Within r2SCAN + T-matrix and Boltzmann transport, a Zr-for-Si substitution (ZrSi) in 4H-silicon carbide (space group P63mc) (4H polytype, quasi-cubic (k) Si site, neutral, averaged over directions) (remark: this method missed its lab check) is found to have a lattice thermal conductivity κ_L (300 K, 1e17 defects/cm³) of 424 W m-1 K-1, a lattice thermal conductivity at 300 K for a defect concentration of 1 × 10¹⁸ cm⁻³ of 394 W m-1 K-1, a phonon contribution to the thermal conductivity at 300 K with 1 × 10¹⁹ defects per cm³ of 306 W m-1 K-1 and a lattice contribution to the thermal conductivity at 300 K with 1 × 10²⁰ defects per cm³ of 167 W m-1 K-1.